Calculated properties

Pt₃CuAl₈ [No. 123] by r2SCAN → volume 16.8 Å³/atom
Dy₃WO₆(BO₃) [No. 173] by r2SCAN → volume 11.8 Å³/atom
SrCuScSe3 [Cmcm] by r²SCAN with independent particles and HSE06's gap, where absorption reaches 1 per μm (remark: by direct transitions alone, 0.35 eV above the indirect gap) → photon energy at which absorption reaches 1 per μm 1.90 eV
LiBeAs [P4/nmm] by an optimally tuned hybrid with spin-orbit coupling → calculated band gap 1.70 eV